First-principles data

ωB97M-V//ωB97X-D3(BJ) predicts that the reactant complex (RC) for the ligand-exchange reaction SnHCl + BH3 → SnH2 + BH2Cl in the gas phase (multiplicity: singlet) (remark: not checked against measurements) has an enthalpy relative to the separated reactants at 298 K of -142.9 kJ/mol.
r2SCAN-D4//ωB97X-D3(BJ) predicts that the pre-reaction complex of the gas-phase protolysis Ta(CH3O)2F3 + CH3OH → Ta(CH3O)3F2 + HF (multiplicity: singlet) (remark: not checked against measurements) has an enthalpy relative to the separated reactants at 298 K of -89.0 kJ/mol.
PW6B95-D3(BJ)//ωB97X-D3(BJ) predicts that the reactant complex of the gas-phase protolysis TiCp(OH)2Cl + H2O → TiCp(OH)3 + HCl (multiplicity: singlet) (remark: not checked against measurements) has an enthalpy relative to the separated reactants at 298 K of -30.4 kJ/mol.
PBE0-D3(BJ)//ωB97X-D3(BJ) predicts that the reactant complex of the gas-phase oxidative addition WCp2 + HF → WHCp2F (on the triplet surface) (remark: not checked against measurements; strong spin-orbit coupling is left out) has an enthalpy relative to the separated reactants at 298 K of -33.9 kJ/mol.
ωB97M-V//ωB97X-D3(BJ) predicts that the reactant complex of the gas-phase ligand exchange MoO(CH3)3Cl + Al(CH3)3 → MoO(CH3)4 + Al(CH3)2Cl (singlet) (remark: not checked against measurements) has an enthalpy relative to the separated reactants at 298 K of -52.1 kJ/mol.
PW6B95-D3(BJ)//ωB97X-D3(BJ) predicts that the pre-reaction complex of the gas-phase protolysis Ta(OH)I4 + H2O → Ta(OH)2I3 + HI (multiplicity: singlet) (remark: not checked against measurements) has an enthalpy relative to the separated reactants at 298 K of -69.9 kJ/mol.
ωB97M-V//ωB97X-D3(BJ) predicts that the encounter complex of MoCl4 and SiHCl preceding the gas-phase insertion that yields Mo(SiHCl2)Cl3 (on the triplet surface) (remark: not checked against measurements) has an enthalpy relative to the separated reactants at 298 K of -81.8 kJ/mol.
PW6B95-D3(BJ)//ωB97X-D3(BJ) predicts that the reactant complex of the gas-phase ligand exchange Ta(CH3)3Cl2 + Zn(C2H5)2 → Ta(C2H5)(CH3)2Cl2 + Zn(C2H5)(CH3) (singlet) (remark: not checked against measurements) has an enthalpy relative to the separated reactants at 298 K of -20.6 kJ/mol.
r2SCAN-D4//ωB97X-D3(BJ) predicts that the product complex of the gas-phase protolysis ScCp2Cl + HI → ScCpClI + CpH (singlet) (remark: not checked against measurements) has an enthalpy relative to the separated reactants at 298 K of -65.8 kJ/mol.
ωB97M-V//ωB97X-D3(BJ) predicts that the reactant complex of the gas-phase ligand exchange Ni(tmeda)Cl2 + SiH3N(CH3)2 → Ni(N(CH3)2)(tmeda)Cl + SiH3Cl (triplet; tmeda: tetramethylethylenediamine) (remark: not checked against measurements) has an enthalpy relative to the separated reactants at 298 K of -44.6 kJ/mol.
PW6B95-D3(BJ)//ωB97X-D3(BJ) predicts that the reactant complex of the gas-phase protolysis Ir(OH)2F4 + H2O → Ir(OH)3F3 + HF (quartet) (remark: not checked against measurements; strong spin-orbit coupling is left out) has an enthalpy relative to the separated reactants at 298 K of -50.6 kJ/mol.
PW6B95-D3(BJ)//ωB97X-D3(BJ) gives the pre-reaction complex of the gas-phase protolysis GeCl(OH)3 + H2O → Ge(OH)4 + HCl (multiplicity: singlet) (remark: not checked against measurements) an enthalpy relative to the separated reactants at 298 K of -29.6 kJ/mol.
PW6B95-D3(BJ)//ωB97X-D3(BJ) gives the product complex of the gas-phase protolysis Ru(Me-amd)2(CO)2 + HI → Ru(Me-amd)I(CO)2 + HMe-amd (singlet; HMe-amd: N,N'-dimethylacetamidine, Me-amd: N,N'-dimethylacetamidinate) (remark: not checked against measurements) an enthalpy relative to the separated reactants at 298 K of -154.5 kJ/mol.
ωB97M-V//ωB97X-D3(BJ) gives the reactant-side complex along the gas-phase abstraction path from SnCl4 + SiCl3 to SnCl3 + SiCl4 (multiplicity: doublet) (remark: not checked against measurements) an enthalpy relative to the separated reactants at 298 K of -10.5 kJ/mol.
PBE0-D3(BJ)//ωB97X-D3(BJ) gives the reactant complex of the gas-phase oxidative addition WCp2 + Cl2 → WCp2Cl2 (on the triplet surface) (remark: not checked against measurements; strong spin-orbit coupling is left out) an enthalpy relative to the separated reactants at 298 K of -8.6 kJ/mol.
ωB97M-V//ωB97X-D3(BJ) predicts that the reactant complex (RC) of WOCl4 + HN(CH3)2 → WO(N(CH3)2)Cl3 + HCl, a gas-phase protolysis (multiplicity: singlet) (remark: not checked against measurements) has an enthalpy relative to the separated reactants at 298 K of -107.4 kJ/mol.
PW6B95-D3(BJ)//ωB97X-D3(BJ) gives the reactant complex of the gas-phase protolysis MoO2(acac)2 + HN(CH3)2 → MoO2(N(CH3)2)(acac) + Hacac (singlet; Hacac: acetylacetone (enol), acac: acetylacetonate) (remark: not checked against measurements) an enthalpy relative to the separated reactants at 298 K of -27.9 kJ/mol.
r2SCAN-D4//ωB97X-D3(BJ) predicts that the reactant complex (RC) for the ligand-exchange reaction MoO2(C2H5)Br + Zn(C2H5)2 → MoO2(C2H5)2 + Zn(C2H5)Br in the gas phase (multiplicity: singlet) (remark: not checked against measurements) has an enthalpy relative to the separated reactants at 298 K of -24.3 kJ/mol.
PW6B95-D3(BJ)//ωB97X-D3(BJ) gives the reactant complex of the gas-phase oxidative addition Ru(CH3)Cp(CO) + Cl2 → Ru(CH3)CpCl2(CO) (multiplicity: singlet) (remark: not checked against measurements) an enthalpy relative to the separated reactants at 298 K of -86.2 kJ/mol.
r2SCAN-D4//ωB97X-D3(BJ) predicts that the product complex of the gas-phase ligand exchange W((CH3)3CN)2(N(CH3)2)2 + BH3 → WH((CH3)3CN)2(N(CH3)2) + BH2N(CH3)2 (multiplicity: singlet) (remark: not checked against measurements) has an enthalpy relative to the separated reactants at 298 K of -193.1 kJ/mol.
PBE0-D3(BJ)//ωB97X-D3(BJ) predicts that the reactant complex of the gas-phase abstraction CuCl + GeH3 → Cu + GeH3Cl (multiplicity: doublet) (remark: not checked against measurements) has an enthalpy relative to the separated reactants at 298 K of -129.4 kJ/mol.
ωB97M-V//ωB97X-D3(BJ) predicts that the reactant-side complex along the gas-phase abstraction path from SnCl2 + CH3 to SnCl + CH3Cl (multiplicity: doublet) (remark: not checked against measurements) has an enthalpy relative to the separated reactants at 298 K of -96.1 kJ/mol.
PW6B95-D3(BJ)//ωB97X-D3(BJ) gives the reactant complex of the gas-phase protolysis Rh(acac)(cod) + CH3CH(CH3)OH → Rh(CH3CH(CH3)O)(cod) + Hacac (singlet; Hacac: acetylacetone (enol), acac: acetylacetonate, cod: 1,5-cyclooctadiene) (remark: not checked against measurements) an enthalpy relative to the separated reactants at 298 K of -33.1 kJ/mol.
PW6B95-D3(BJ)//ωB97X-D3(BJ) gives the product complex (PC) for CuCl + HBr → CuBr + HCl (protolysis, gas phase) (multiplicity: singlet) (remark: not checked against measurements) an enthalpy relative to the separated reactants at 298 K of -97.2 kJ/mol.